Computed values

[r²SCAN+rVV10] amorphous SiO2 with 4.1 OH per nm², loss peak (mostly the antisymmetric C-H stretch of CH3 bonded to O) in the infrared difference spectrum (after less before, reacting groups only, field normal to the surface, 20 cm-1 line width) of the step O-H* + O-Hf(OMe)3* → (O)2Hf(OMe)2* + MeOH (earlier: Hf(OMe)4 monomer binds at O-H and loses OMe as MeOH), 1.5 nm² cell (remark: not checked against measurements; one small patch, and a learned potential made the glass; the product may have lower forms): infrared intensity lost (per cell, as that of one line of the same height) = 19 km/mol